Simulation summary

Compound & Space group & System & Theory & Substitution energy E$_{sub}$ [eV] \\
\hline
orthorhombic NbPtSi & Pnma, orthorhombic & Cu$_\text{Pt}$ center, 1-in-8 replacement & DFT-r2SCAN & 1.09 \\